{"compound": "C4H4Cl2", "space_group": "P-1", "method": "G0W0+BSE", "Eb (lowest direct exciton) [eV]": 0.889, "first bright exciton energy EX [eV]": 4.728, "589 nm refractive index with excitonic contributions included": 1.746}
{"compound": "Ti4CrNbSi2C8", "space_group": "Pm, #6", "method": "r²SCAN+rVV10", "net magnetic moment μ [μ_B/atom]": 0.17}